Calculated properties

[EAM (force field)] trigonal Co8MoTi2W (P3m1), strained +5.4% in shear between [0001] and [1-100]: strain energy = 5.949 meV atom⁻¹, shear stress = 2.714 GPa
[HSE06] monoclinic Ba2CuPt (P21/m) (remark: without LO-TO splitting): highest Γ-point phonon frequency = 121 cm⁻¹
[r2SCAN] tetragonal cadmium titanate (I4/mcm) (remark: doubtful): harmonic mean of the directional hole effective masses = 1.827 m₀
[MS-PBEl] tetragonal AgAuCu2In8 (I4/mmm): calculated electronic band gap = 0.00 eV
[HSE06] monoclinic N2SSeSr5 (Cm): me* = 0.29 m₀
[r2SCAN] trigonal Al4AsP2Sb (P3m1): S-wave velocity of the polycrystalline material = 3.604 km s⁻¹, Debye characteristic temperature from elastic data = 418.5 K
[r2SCAN] Co6N (P-31m), spins ferromagnetic: magnetization M = 1.59 μB per atom
[optB88-vdW] B2 IrAl (Pm-3m): electronic DOS in a window of about ±0.2 eV centered on the Fermi energy = 0.387 states/eV per atom
[HSE06] orthorhombic tin monoxide (Pmn21): calculated electronic band gap = 2.12 eV; vs experimental value: SnO (P4/nmm): band gap = 0.7 eV (indirect, optical absorption)
[PET-MAD-S 1.6 (machine-learned potential)] trigonal HfInTi3Zr3 (P3m1): volume = 20.8 A^3/atom
[PBEsol] SrMnRhAs2 (F222): volume = 19.1 A^3/atom
[MACE-MPA-0 (machine-learned potential)] trigonal Nb2Os (P-3m1): G_VRH = 98.34 GPa, Hill-averaged Young's modulus = 266.4 GPa, elastic constant C11 = 448.0 GPa, elastic constant C12 = 288.4 GPa, elastic constant C13 = 207.0 GPa, elastic constant C33 = 451.5 GPa